First-principles data

| Formula | Symmetry | System | Functional | Theoretical band gap [eV] | lab value |
|---|---|---|---|---|---|
| ordered AlSb₀.₃₇₅P₀.₆₂₅ | #5 | - | HSE | 1.3 | - |
| (010) Mg₈Au₃Bi₂ surface | #65 | d_slab = 7.3 Å | HSE12s | 0.0 | - |
| CdSnSCl₂ | #63 | - | DSH | 3.7 | CdSnSCl2 (orthorhombic): band gap = 2.87 eV |
| AuGaTe₂ | #122 | - | HSE | 0.3 | - |